- monoclinic ZrO2(-111) hydroxylated to 4.5 bridged OH groups/nm², O atom (bonded to C, and to Zr of the surface; accepting an H bond from O) of intact adsorbed HCOOH, adsorbed at an areal density of 0.75/nm²: r2SCAN+rVV10 (remark: at best metastable, as a reacted form is lower; a bond of the surface opens) bond length O-C 1.34 Å, bond length O-Zr (to the surface) 2.13 Å, hydrogen-bond length from H to its acceptor (accepted from O) 1.92 Å, height above the adsorbate-free surface's top heavy atom 0.7 Å
- CHCC(C)CC adsorbed on the Ru(10-11) surface: r2SCAN+rVV10//rev-vdW-DF2 (remark: the same calculation in rev-vdW-DF2 missed its lab check) formation energy (against CH4(g) and H2(g)) 7.94 eV
- amorphous In-Zn oxide (In:Zn = 1:1), In atom (bonded to 6 O at 2.02 to 2.41 Å), defect-free, quenched sample 4: r2SCAN meta-GGA (remark: such values missed their lab check, which had only other elements; a learned potential made the glass) quadrupole coupling C_Q of ¹¹⁵In -338 MHz, field-gradient asymmetry η 0.62
- SiGe etching by aqueous HF2⁻ plus NH4⁺ (cluster GeH2(SiH3)-SiH3, Ge-Si bond broken), with 3 extra waters treated explicitly, 1 mol L⁻¹ preassembled etchant, direct pathway involving no adduct: ωB97M-V/SMD//B3LYP-D4 (remark: this method missed its lab check; the change with temperature is unreliable; ωB97M-V's barriers for Ge and SiGe are far above those from measured etch rates) Gibbs energy barrier at 80 °C (largest rise from the reactants or any minimum reached first) 174.2 kJ/mol, log10 of the Eyring rate per bond in s⁻¹ (80 °C, 1 mol/L of preassociated etchant) -12.9
- Cl adsorbed on the clean a-InGaZnO4 surface, areal density of adsorbates: 0.86 nm⁻²: r2SCAN+rVV10 (remark: the gap nearly closes, so it's sensitive to the cell and method; one small patch, and a learned potential made the glass) net Bader charge on the adsorbate -0.61 e, vacuum level shift on adsorption 0.16 eV, magnitude of the adsorbate's Hirshfeld spin moment 0.00 μB
- alpha-GaN, Ni substituting for Ga (Ni_Ga), charge -1, spin 1, about C1 symmetry, nucleus: N with 3 Ga at 1.90 to 1.92 Å and 1 Ni at 2.01 Å, 2.01 Å from the atom with the most spin, the higher in isotropic coupling's size of 2 such: DD-PBE0 on HSE06 geometries isotropic ¹⁴N hyperfine coupling a 8.76 MHz, axial ¹⁴N hyperfine coupling b (A∥ = a + 2b) 1.99 MHz, quadrupole coupling eQVzz/h of ¹⁴N -0.74 MHz, net spin on the atom (in its Voronoi cell) 0.075 electrons
- a free-standing (100) film of 8 cation layers cut from tetragonal (P42/nmc) HfO2, indexed on a 3.6 × 3.6 × 5.2 Å cell, in-plane lattice relaxed, with areas as cut, bare: r2SCAN+rVV10 (remark: not checked against measurements; the film left that phase as it relaxed, and what it became depends on the search) mean bond length in cation layer 1 (counted from the surface, mean of both faces) 2.100 Å, mean bond length in cation layer 2 (counted from the surface, mean of both faces) 2.129 Å, mean bond length in cation layer 3 (counted from the surface, mean of both faces) 2.114 Å, mean bond length in cation layer 4 (counted from the surface, mean of both faces) 2.118 Å
- pristine RuAl(110), surface Al atom (bonded to 6 Ru and 4 Al, and to Si of the adsorbate; 0.1 Å above the adsorbate-free surface's top heavy atom) beside intact adsorbed SiI4, adsorbed at an areal density of 1.00/nm²: PBEsol ΔSCF on r2SCAN+rVV10 geometries (remark: its lab check passed, but had no case like this; at best metastable, as a reacted form is lower) core-level Al 2p3/2 binding-energy shift (relative to the substrate's own line) 0.31 eV
- w-AlN, N antisite on the Al site (N_Al), charge -3, spin 1/2, about C1 symmetry, nucleus: N with 1 N at 1.34 Å and 2 Al at 1.79 to 1.97 Å, part of the defect and with the most spin: HSE06 hybrid DFT principal ¹⁴N hyperfine value (smallest in size) -0.38 MHz, principal ¹⁴N hyperfine value (middle in size) -1.44 MHz, principal ¹⁴N hyperfine value (largest in size) 69.8 MHz, core-polarization part of the isotropic ¹⁴N hyperfine coupling -22.9 MHz
- clean Mo(110), Mo atom (in ClMoO2; bonded to 2 O and Cl, and to 3 Mo of the surface) of reacted MoO2Cl2 (split into ClMo (on Mo), 2 × O (on Mo) and Cl (on Mo)), adsorbed at an areal density of 0.89/nm²: r2SCAN ΔSCF on r2SCAN+rVV10 geometries (remark: not checked against measurements; other products may be lower; less sure for a transition metal in a compound) core-level Mo 3d5/2 binding-energy shift (relative to Mo bonded to 2 O and 2 Cl in gaseous MoO2Cl2, after adding the adsorbate-free surface's work function) -7.19 eV, initial-state part of the Mo 3d5/2 shift (relative to Mo bonded to 2 O and 2 Cl in gaseous MoO2Cl2, after adding the adsorbate-free surface's work function) -3.11 eV, final-state (screening) part of the Mo 3d5/2 shift (relative to Mo bonded to 2 O and 2 Cl in gaseous MoO2Cl2, after adding the adsorbate-free surface's work function) -4.08 eV
- H/Si(001)-(2×1) (fully covered apart from the reacting sites), band of the bend of GeH bonded to Ge and two Si (2 modes per cell) at the reacting site after the step SbH3(g) → SbH2* + H* (at the two atoms of one dimer (bare Ge and bare Ge)), cell covering 2.4 square nanometres: r2SCAN+rVV10 (remark: the product may have lower forms) harmonic wavenumber (intensity-weighted mean) 572 cm-1, harmonic wavenumber with D in place of H 408 cm-1
- the reaction Al(CH3)Br2* → AlBr2* + CH3* on Al-terminated γ-TiAl(110): RPBE//rev-vdW-DF2 activation barrier from the adsorbed reactant 0.36 eV, energy of the transition state relative to the gas-phase reactant -0.63 eV